Calculated properties

Compound & Case & Theory & Remark & Result \\
\hline
a-InGaZnO4 model prepared by cooling at 270 K/ps & Ga atom (bonded to 4 O at 1.82 to 1.89 Å) (the lower in coupling of 2 such), defect-free, quenched sample 8 & r2SCAN with semicore states & such values missed their lab check; a learned potential made the glass & quadrupole coupling C_Q of ⁷¹Ga 13.3 MHz \\
amorphous Ga2O3 & Ga atom (bonded to 4 O at 1.80 to 1.84 Å), defect-free, quenched sample 4 & r2SCAN & such values missed their lab check; a learned potential made the glass & quadrupole coupling C_Q of ⁷¹Ga 13.9 MHz; field-gradient asymmetry η 0.08 \\
amorphous Ga-Zn oxide (Ga:Zn = 5:1) & Ga atom (bonded to 5 O at 1.87 to 2.16 Å), defect-free, quenched sample 1 & LAK on r2SCAN geometries & such values missed their lab check; a learned potential made the glass & quadrupole coupling C_Q of ⁷¹Ga 15.7 MHz \\
amorphous InGaZnO_x (In/Ga/Zn molar ratio 1/3/2) & Ga atom (bonded to 4 O; 2.74 Å from the defect) at interstitial H (charge -1; as a hydroxyl; nearest metals Ga at 2.4 Å, Zn at 2.5 Å, Zn at 2.5 Å, Zn at 2.7 Å and Ga at 2.7 Å) & LAK on r2SCAN geometries & such values missed their lab check; a learned potential made the glass; metals trap two of the electrons, and in HSE06 such forms are almost never as stable as charge +1; includes a lasting rearrangement of the glass; the sign means little, as η is near 1 & quadrupole coupling C_Q of ⁷¹Ga -10.7 MHz \\